Computed values

NH2 adsorbate on bixbyite In2O3(111) bearing 10.1 F per nm² from fluorination, adsorbed as the whole molecule, 0.56 per square nanometre; r2SCAN+rVV10 (remark: a self-trapped state could be lower; the gap nearly closes, so it's sensitive to the cell and method; one of several forms of this termination; a bond of the surface opens); minimum N-In distance between adsorbate N and surface In: 2.24 Å; minimum N-O distance between adsorbate N and surface O: 1.45 Å; largest-magnitude change in N-H bond length on adsorption (signed): -0.006 Å